When ScHfCu10 (Pmmm) is calculated with r2SCAN meta-GGA, the mean Bader charge (Sc) is 1.65 e, the mean Bader charge (Hf) is 1.71 e and the mean Bader charge (Cu) is -0.34 e.
When SrLaCu2Sb2 (P-3m1) is calculated with r²SCAN+rVV10, the plasma frequency is 2.43 eV, the rms Fermi velocity is 3.82 ×10⁵ m/s, the resistivity times mean free path is 33.6 ×10⁻¹⁶ Ω m², the lowest plasma frequency is 1.00 eV, the highest plasma frequency is 2.89 eV and the resistivity times mean free path along best axis is 24.2 ×10⁻¹⁶ Ω m².
We ran r²SCAN+U+rVV10 on Cu(AsF6)2 (copper(II) hexafluoroarsenate) (#2) and found that its electrons per atom (filled shells, F 2p) is 5.5 and its band centre from the valence band top (filled shells, F 2p) is -2.35 eV.
We ran r2SCAN meta-GGA on LiMgPb2 (P4/mmm) and found that its mean Bader charge (Li) is 0.87 e, its mean Bader charge (Mg) is 1.45 e and its mean Bader charge (Pb) is -1.16 e.
We ran r²SCAN+rVV10 on C4H7AgN2O3 (C2221) and found that its shear modulus is 12.6 GPa, its Young's modulus is 33.4 GPa, its Poisson ratio is 0.33, its density is 2.63 g/cm³, its hydrostatic bulk modulus is 28.2 GPa and its universal anisotropy index is 2.6.
We ran r2SCAN meta-GGA on Ca2PdAs (#11) and found that its calculated band gap is 0.00 eV.
When Pd2AgZn5 (#139) is calculated with r2SCAN meta-GGA, the absorption of a small sphere in water (400 to 700 nm) is 30 μm²/μm³ and the absorption of a small sphere in water (700 to 1350 nm) is 1.7 μm²/μm³.
When Pd7Cu2Zn2 (C2/m) is calculated with r2SCAN meta-GGA, the electrons per atom (filled shells, Pd 4d) is 9.5, the band centre from the Fermi level (filled shells, Pd 4d) is -2.49 eV, the electrons per atom (filled shells, Cu 3d) is 9.8, the band centre from the Fermi level (filled shells, Cu 3d) is -2.32 eV, the electrons per atom (filled shells, Zn 3d) is 10 and the band centre from the Fermi level (filled shells, Zn 3d) is -7.18 eV.
When CaCrGe3 (#194) is calculated with r2SCAN meta-GGA, the net moment is 0.00 μB/atom.
We ran r2SCAN meta-GGA on Rh2B (#43) and found that its colour CIELAB (L*) is 81, its colour CIELAB (a*) is 0.00, its colour CIELAB (b*) is 8 and its colour CIELAB (C*) is 8.
When KCoNp2S4 (#63) is calculated with r2SCAN meta-GGA, the volume is 24.1 Å³/atom.
We ran r²SCAN+rVV10 on GeSb2Te4 (GST124) (#55) and found that its band centre from the valence band top (filled shells, Sb 5p) is -3.70 eV, its electrons per atom (filled shells, Te 5s) is 1.9, its band centre from the valence band top (filled shells, Te 5s) is -11.25 eV, its electrons per atom (filled shells, Te 5p) is 4.2 and its band centre from the valence band top (filled shells, Te 5p) is -2.79 eV.
When Ti3C2Sb (P63/mmc) is calculated with r2SCAN meta-GGA, the volume is 13.2 Å³/atom.
When CaMn(PO4)2 (#147) is calculated with HSE06 hybrid DFT, the sizes of the largest moments within atomic spheres (Mn) is 2.61 μB.
When TaNiRuCu (Pmmm) is calculated with r2SCAN meta-GGA, the energy of formation is -0.23 eV/atom.
We ran r2SCAN meta-GGA on Sc2IrPt (P4/mmm) and found that its interband ε2 (0.5 eV) is 55, its interband ε2 (0.75 eV) is 42, its interband ε2 (1 eV) is 24, its interband ε2 (1.25 eV) is 22, its interband ε2 (1.5 eV) is 16 and its interband ε2 (2 eV) is 9.2.